compound  space group  system  method  calculated bandgap energy [eV]  experiment
As2CuSe  P3m1, no. 156  two-dimensional (2D) nanosheet, 1L nanosheet  LDA  0.00  -
Au4BaLa  -  (11-20) surface slab, thickness ≈ 7 Å, indices referred to the ordered cell, Cu substituted for the outermost Au  GGA-PBEsol  0.00  -
LiScI4  C2/m  sheet, 1 layer  HSE06+D3  2.65  -
GaIn3PSb3  R3m, no. 160  (11-20) slab, 4.4 Å slab  HSE06  1.80  -
Ag6GeSiTe8  Pm, no. 6  -  HSE06  0.00  -
AsGa4InSb4  Cm, no. 8  (010) slab, 6.5 Å slab  r²SCAN  0.33  -
MgCd2Se3  P-3m1  (11-20) surface, 7.9 Å film  HSE06  1.20  -
Ag2TiV3Zr6  I4mm, no. 107  -  PBEsol+DMFT  0.00  -
GaNiV4  Cmmm, no. 65  (100) slab, 7.8 Å slab  HISS  0.00  -
Mo3Se10W2  Cm, no. 8  two-dimensional (2D) nanosheet, 1L nanosheet  rVV10  1.41  bulk Mo0.6W0.4Se2 (alloy, P63/mmc): smallest direct gap 1.55 eV (single crystal, 300 K, A exciton transition energy, exciton binding not added, piezoreflectance)
PtS8Sn3  R-3m, no. 166  two-dimensional (2D) nanosheet, layer count 2  rev-vdW-DF2  1.26  -
Ir2Rh  I4/mmm  -  WC  0.00  -
MgO4Ru  -  (001) surface slab, ≈10-Å-thick layer, indices in the ordered crystal's lattice basis  BLYP  0.00  -
Ba2LaO6Rh  Fm-3m, no. 225  (110) slab, 12.0 Å slab  HSE06  0.00  -
InLa8Mg2  C2/m, no. 12  (001) slab, 7.6 Å slab  HSE06  0.00  -
ZrSnS4  Pmc21  -  rVV10  0.00  -
Co8Ga  I4/mmm, no. 139  (001) slab, 3.5 Å slab  HSE06  0.00  -
Au2Pd  R-3m, no. 166  (11-20) slab, 8.5 Å slab  AM05  0.00  -
Pb3SeTe2  Pmmn, no. 59  -  HSE06  1.01  -
Fe2NiW  I-4m2, no. 119  (100) slab, 7.2 Å slab  HSE06  0.00  -
Pt3Sc2Zn3Zr  Amm2, no. 38  -  HSE06  0.00  -
Ta2AlO6  P42/mnm  -  HSE06  0.00  -
Bi2CaO4  R-3m, no. 166  two-dimensional (2D) nanosheet, layer count 2  sX-LDA  2.86  -
BiLaO4  C2/c, no. 15  (001) slab, 6.2 Å slab  HSE12  2.78  -